[DD-PBE0 on HSE06 geometries] wurtzite aluminium nitride (space group No. 186), substitutional Os on the Al site, charge 0, spin 1/2, about Cs symmetry, nucleus: N with 3 Al at 1.86 to 1.88 Å and 1 Os at 2.00 Å, 2.0 Å from the atom with the most spin: isotropic hyperfine parameter A_iso of ¹⁴N = 2.89 MHz, ¹⁴N anisotropic hyperfine constant b (A∥ = a + 2b) = 3.06 MHz, e²Qq/h (¹⁴N) = -1.22 MHz, Voronoi atomic spin population ρ = 0.048 electrons